Simulation summary

TiMo3N4 (P-6m2), -0.75% biaxial strain in the (0001) plane
functional: PET-OMat-S (machine-learned potential)
atomic volume: 9.9 Å³ per atom

ordered SrHf₀.₅Zr₀.₅O₃ (I4/m)
functional: SevenNet-0 (machine-learned potential)
remark: without LO-TO splitting
highest-frequency Γ mode without LO–TO splitting: 785 cm⁻¹

TiVCo₂Si₂ (Pmc2₁)
functional: PET-OMat-S (machine-learned potential)
formation energy: -0.71 eV/atom

Cd2ZnS2Se (Imm2), -3.6% uniaxial strain along [010]
functional: HSE06@PBE
calculated minimum direct band gap: 2.009 eV

ordered ZrSe₁.₅S₀.₅, atomically thin sheet, at the lattice parameters of Pt₂Se₃S
functional: DFT (PBE)
valence band maximum below the vacuum level: 5.49 eV

bcc potassium
functional: DFT (LDA)
density of states within about 0.2 eV of the Fermi energy: 0.711 states/eV per atom
average band velocity magnitude at E_F: 8.222 10⁵ m/s

B2 RuAl (Pm-3m), -0.5% biaxial strain in the (111) plane
functional: DFT (PBEsol)
remark: without LO-TO splitting
highest-frequency Γ mode without LO–TO splitting: 331 cm⁻¹

SnBiSbS4 (I-4m2), at 2 GPa
functional: DFT (PBE)
lattice constant a: 5.609 Å
unit-cell parameter c: 11.11 Å
D_calc: 5.489 g/cc
mean nearest-neighbour (NN) spacing: 2.762 Å
smallest first-neighbour distance of sulfur: 2.705 Å
longest S–X distance (X = first-shell neighbor): 2.850 Å

ordered In₀.₂₅Ga₀.₂₅Al₀.₅N (P3m1)
functional: hybrid DFT (HSE06)
calculated minimum direct band gap: 2.311 eV

In₃Te₂S (I4/mmm), under 1.5 GPa
functional: MACE-MPA-0 (machine-learned potential)
atomic volume: 27.9 Å³ per atom

zirconium nitride (P6̄m2)
functional: r2SCAN+rVV10
remark: doubtful
average band velocity magnitude at E_F: 3.136 10⁵ m/s

ordered In₀.₇₅Ga₀.₂₅N (C2/m)
functional: DFT (PBE)
m_e*: 0.09 m₀